BiH6V [R-3] by PBEsol -> magnetization M 0.26 μB per atom
PbMoF6 [P312], +3% uniaxial strain along [0001], other dimensions held by LDA -> magnetization M 0.25 μB per atom
CeBiTe [P4/nmm] by PBEsol -> magnetization M 0.23 μB per atom
Co16FeNi [C2/m] by HISS -> magnetization M 1.90 μB per atom
F2MnS6 [C2/m], biaxial ε∥ = -2.4%, (010) plane by HSE06 -> magnetization M 0.56 μB per atom
HfS6VZr [P312] by r2SCAN+rVV10 -> magnetization M 0.11 μB per atom
CoPdAu2In [P3m1], -1% uniaxial strain along [0001] by r2SCAN -> magnetization M 0.00 μB per atom
HfMn2Ga5 [I4/mmm], spins alternating (101) planes by BEEF-vdW -> magnetization M 0.00 μB per atom
Br2CuFeI2 [P1] by HSE03 -> magnetization M 0.00 μB per atom
Cr2GdGe2 [I4/mmm], in the unit cell of NpCr2Ge2 by HSE06 -> magnetization M 1.42 μB per atom
vanadium ditelluride [R3m] by LDA (VWN) (remark: doubtful: differences from other cells or methods may come from unequal k-meshes, smearings or other settings) -> magnetization M 0.21 μB per atom
Tl2LiCrH6 [P-3m1] by LDA -> magnetization M 0.30 μB per atom